Calculated properties

crystal & space group & theory & density of states at the Fermi level [per eV per atom] \\
\hline
La₃Au₉Ga₂ & Immm & r2SCAN & 0.53 \\
HfNb₃C₂As₂ & P3m1 & r2SCAN & 0.24 \\
Ta₄GeB₂As & P6̄m2 & r2SCAN & 0.43 \\
Sr₂Pt₃CuZn₄ & P4̄m2 & r2SCAN & 0.35 \\
ZrRhGa & P6₃/mmc & r2SCAN & 0.61 \\
Ta2Rh5Pt & Pbam & r2SCAN & 0.55 \\
YSc5Ru4 & P4/mmm & r2SCAN & 0.70 \\
Ca₂RhAu₃Ge₄ & P4̄m2 & r2SCAN & 0.51 \\
Y₂TaIr₄Ga₃ & P4̄m2 & r2SCAN & 0.55 \\
Ti₃Rh₄Au & P4/mmm & r2SCAN & 0.51 \\
Ta₃C & R3̄m & r2SCAN & 0.44 \\
Sr₆AgIn₅ & Cmmm & r2SCAN & 0.62 \\
Pd3Pt2Cu6 & R-3m & r2SCAN & 0.41 \\
SrIrGa₃Al & Pmma & r2SCAN & 0.24 \\
Ti₂Nb₅Mo₄ & C2/m & r2SCAN & 1.08 \\
Nb₂Si & P6̄2m & r2SCAN & 0.98 \\
V₂NiP₃ & C2/m & r2SCAN & 0.42 \\
Y2AgGa2 & C2/m & r2SCAN & 0.45 \\
Rh₄IrIn₅ & P4/mmm & r2SCAN & 0.30 \\
La₆As₃SeS₂ & C2/m & r2SCAN+rVV10 & 0.38 \\
HgCd2In2Br6 & P2/m & r2SCAN+rVV10 & 0.033 \\
Nb₆Mo₅Mn & Immm & r2SCAN & 0.63 \\
BaCaPt₄ & F4̄3m & r2SCAN & 0.75 \\
La₃AlGe₃ & Imm2 & r2SCAN & 0.46 \\